Calculated properties

OH-terminated amorphous SiO2 (4.1 OH/nm²), reaction O-H* + O-VCl3* → (O)2VCl2* + HCl (later ligand exchange; following O-H* + VCl4 → O-VCl3* + HCl; the grafted V is bonded to one O and one OH of the surface), 1.45 nm² surface cell; HSE06-D3(BJ)//r2SCAN+rVV10 with a CCSD(T) cluster correction (remark: r2SCAN+rVV10 missed its lab check on barriers; one patch of a glass that a learned potential made); activation barrier: 0.94 eV; reverse barrier (from the adsorbed products): 0.63 eV